Calculated properties

α-Al2O3 (space group R-3c), Mo_Al center, charge +2, spin 1/2, about C1 symmetry, nucleus: O with 3 Al at 1.89 to 2.06 Å and 1 Mo at 1.90 Å, 1.9 Å from the atom with the most spin / DFT-HSE06 / isotropic ¹⁷O hyperfine constant A_iso: -1.85 MHz / axial component of the ¹⁷O hyperfine tensor, (A∥ − A_iso)/2: -10.6 MHz / e²qQ/h for ¹⁷O: -2.01 MHz / EFG asymmetry (V_xx − V_yy)/V_zz: 0.77 / net spin within the atom's Voronoi cell: 0.059 electrons / local p-channel spin population (PAW-sphere projection): 0.029 electrons
baddeleyite-type HfO2, In_Hf–Nb_Hf complex, charge +1, spin 1/2, about C1 symmetry, nucleus: O with 2 Hf at 2.14 to 2.23 Å and 1 In at 2.21 Å, with the most spin / DFT-HSE06 / isotropic ¹⁷O hyperfine constant A_iso: -47.1 MHz / axial component of the ¹⁷O hyperfine tensor, (A∥ − A_iso)/2: -125 MHz / e²qQ/h for ¹⁷O: -14.2 MHz / EFG asymmetry (V_xx − V_yy)/V_zz: 0.17 / net spin within the atom's Voronoi cell: 0.845 electrons / s-projected spin magnetization within the atom's PAW sphere: 0.012 electrons
monoclinic ZrO2 (space group P2_1/c), Ni_Zr center, charge 0, spin 1, about C1 symmetry, nucleus: O with 1 Ni at 2.18 Å and 2 Zr at 2.25 to 2.28 Å, 2.18 Å from the atom with the most spin / r²SCAN on HSE06 geometries (remark: a lower, rearranged state exists; in a test radical the isotropic part was over 25% off the all-electron value) / isotropic ¹⁷O hyperfine constant A_iso: -74.0 MHz / axial component of the ¹⁷O hyperfine tensor, (A∥ − A_iso)/2: -59.1 MHz
hafnon (HfSiO4), La_Hf–La_Hf complex, charge 0, spin 1, about C1 symmetry, nucleus: O with 1 Si at 1.65 Å and 2 Hf at 2.17 to 2.29 Å, 2.26 Å from the atom with the most spin / DD-PBE0 on HSE06 geometries (remark: the defect's images may have set the spin's place) / isotropic ¹⁷O hyperfine constant A_iso: -26.2 MHz / axial component of the ¹⁷O hyperfine tensor, (A∥ − A_iso)/2: -26.8 MHz / e²qQ/h for ¹⁷O: 3.96 MHz / net spin within the atom's Voronoi cell: 0.318 electrons
tetragonal SrTiO3 (space group I4/mcm), Os_Ti center, charge +2, spin 1, about C1 symmetry, nucleus: O with 2 Ti at 1.87 to 2.05 Å and 2 Sr at 2.69 to 2.70 Å, 4.29 Å from the atom with the most spin / PBEsol on HSE06 geometries (remark: some of the distortion may be the host's own) / isotropic ¹⁷O hyperfine constant A_iso: -0.59 MHz / axial component of the ¹⁷O hyperfine tensor, (A∥ − A_iso)/2: -1.03 MHz / e²qQ/h for ¹⁷O: -0.49 MHz / net spin within the atom's Voronoi cell: 0.013 electrons
ordered Hf0.5Zr0.5O2 (space group Pc), Ti_Hf–H_i complex, polar orthorhombic phase, Hf and Zr in alternate (001) planes, charge 0, spin 1/2, about C1 symmetry, nucleus: O with 1 H at 0.97 Å, 1 Ti at 2.15 Å, 1 Hf at 2.26 Å and 1 Zr at 2.33 Å, 2.15 Å from the atom with the most spin / r²SCAN on HSE06 geometries (remark: in a test radical the isotropic part was over 25% off the all-electron value) / isotropic ¹⁷O hyperfine constant A_iso: 0.95 MHz / axial component of the ¹⁷O hyperfine tensor, (A∥ − A_iso)/2: -1.19 MHz
β-Ga2O3 (space group C2/m), N on O's site next to interstitial Ga, charge +1, spin 1/2, on the O site with 3 Ga at a mean 1.87 Å, about Cs symmetry, nucleus: O with 4 Ga at 1.95 to 2.06 Å, 1.95 Å from the atom with the most spin, mean of 2 alike / DD-PBE0 on HSE06 geometries (remark: this charge is never the stable one) / isotropic ¹⁷O hyperfine constant A_iso: -78.4 MHz / axial component of the ¹⁷O hyperfine tensor, (A∥ − A_iso)/2: -11.4 MHz / e²qQ/h for ¹⁷O: -1.14 MHz / net spin within the atom's Voronoi cell: 0.075 electrons